Simulation summary

According to r2SCAN, Zn2In2O5 (R3m) has a mean Bader charge (Zn) of 1.29 e, a mean Bader charge (In) of 1.94 e and a mean Bader charge (O) of -1.29 e.
At the r2SCAN level, SrIr4B4 (P42/n) shows a mean Bader charge (Sr) of 1.43 e, a mean Bader charge (Ir) of -0.52 e and a mean Bader charge (B) of 0.16 e.
At the r2SCAN+rVV10 level, BaAg5S4 (P-1) shows a mean Bader charge (Ag) of 0.37 e, a mean Bader charge (Ba) of 1.49 e and a mean Bader charge (S) of -0.83 e.
According to r2SCAN, CaSnF6 (Fm-3m, No. 225) has a mean Bader charge (Ca) of 1.73 e, a mean Bader charge (Sn) of 2.88 e and a mean Bader charge (F) of -0.77 e.
According to r2SCAN, La5Ru2Pt2 (Cmce, No. 64) has a mean Bader charge (La) of 1.27 e, a mean Bader charge (Ru) of -1.54 e and a mean Bader charge (Pt) of -1.62 e.
According to r2SCAN+U, ZnFe2AsO4 (C2/c, No. 15) has a mean Bader charge (Zn) of 1.26 e, a mean Bader charge (Fe) of 1.43 e, a mean Bader charge (As) of 1.10 e and a mean Bader charge (O) of -1.31 e.
At the r2SCAN level, FeAsS (Pmn21) shows a mean Bader charge (Fe) of 0.61 e, a mean Bader charge (As) of 0.03 e and a mean Bader charge (S) of -0.64 e.
According to r2SCAN+rVV10, YIn2GaBr6 (R3, No. 146) has a mean Bader charge (Y) of 2.07 e, a mean Bader charge (In) of 0.76 e, a mean Bader charge (Ga) of 0.70 e and a mean Bader charge (Br) of -0.72 e.
At the r2SCAN+U level, LiInUCl6 (P-31c) shows a mean Bader charge (Li) of 0.92 e, a mean Bader charge (In) of 0.86 e, a mean Bader charge (U) of 2.44 e and a mean Bader charge (Cl) of -0.70 e.
At the r2SCAN level, Y2MgRh3Ge4 (P-4m2) shows a mean Bader charge (Y) of 1.76 e, a mean Bader charge (Mg) of 1.57 e, a mean Bader charge (Rh) of -1.12 e and a mean Bader charge (Ge) of -0.43 e.
At the r2SCAN level, AgPbSF (P4/nmm, No. 129) shows a mean Bader charge (Ag) of 0.33 e, a mean Bader charge (Pb) of 1.40 e, a mean Bader charge (S) of -0.93 e and a mean Bader charge (F) of -0.80 e.
According to r2SCAN+U, PuSbO5 (C2/c) has a mean Bader charge (Pu) of 2.69 e, a mean Bader charge (Sb) of 3.14 e and a mean Bader charge (O) of -1.17 e.
At the r2SCAN level, Zr3Ni2Pt2As4 (Pm, No. 6) shows a mean Bader charge (Zr) of 1.68 e, a mean Bader charge (Ni) of -0.19 e, a mean Bader charge (Pt) of -0.87 e and a mean Bader charge (As) of -0.73 e.
According to r2SCAN, Sr2YHfO6 (P21/c, No. 14) has a mean Bader charge (Sr) of 1.61 e, a mean Bader charge (Y) of 2.20 e, a mean Bader charge (Hf) of 2.68 e and a mean Bader charge (O) of -1.35 e.
At the r2SCAN+rVV10 level, Rb2PbMgBr6 (P21/c, No. 14) shows a mean Bader charge (Rb) of 0.86 e, a mean Bader charge (Pb) of 1.21 e, a mean Bader charge (Mg) of 1.72 e and a mean Bader charge (Br) of -0.77 e.
At the r2SCAN level, PdGa3Sn (P21/m) shows a mean Bader charge (Pd) of -0.85 e, a mean Bader charge (Ga) of 0.22 e and a mean Bader charge (Sn) of 0.20 e.